DFT results

Compound & Functional & Remark & Result \\
\hline
amorphous Si52La38Ca10 oxide & r2SCAN+rVV10 & a learned potential made the glass & density 4.270 g/cm³; Young's modulus 72.8 GPa; mean coordination of the cations 5.52; mean bond length 2.171 Å; formation energy -3.37 eV/atom \\
Co-Fe-Hf metallic glass (40 at.% Fe and 11 at.% Hf, balance Co) & DFT-r2SCAN & a learned potential made the glass & density 9.446 g/cm³; mean coordination 12.7; mean bond length 2.616 Å; formation energy -0.00814 eV/atom \\
amorphous Si33Te67 & r2SCAN+rVV10 & a learned potential made the glass & density 4.340 g/cm³; Young's modulus 16.5 GPa; mean coordination 2.67; mean bond length 2.542 Å; formation energy 0.0188 eV/atom \\
amorphous Sb26Ge18Se47Te9 & r2SCAN+rVV10 & a learned potential made the glass & density 5.106 g/cm³; Young's modulus 21.0 GPa; mean coordination 2.70; mean bond length 2.600 Å; formation energy -0.131 eV/atom \\